First-principles data

[DFT-r2SCAN] NiSn (C2/m), (100) surface, no spin: surface energy = 1.1 J/m2
[DFT-HSE06] LiSc2Ti2N5 (P42/n): formation energy = -1.7 eV/atom
[DFT-r2SCAN] Nb4Os4SnSb3 (P-43m), neutral Nb vacancy: change of the net moment by a vacancy = 0.00 μB
[DFT-r2SCAN] Y2TaGeC2 (P63/mmc): formation energy = -0.7 eV/atom